{"compound": "trigonal Al6PdZr2", "space_group": "P-3m1, no. 164", "method": "r²SCAN", "absolute value of eQV_zz/h at the palladium nucleus [MHz]": 40.6, "Pd NQR frequency ν_NQR (highest line) [MHz]": 12.2, "aluminum electric field gradient (V_zz) [×10²¹ V/m²]": 0.63, "quadrupole asymmetry parameter for aluminum": 0.85, "absolute value of eQV_zz/h at the aluminum nucleus [MHz]": 2.24, "Al NQR frequency ν_NQR (highest line) [MHz]": 0.606}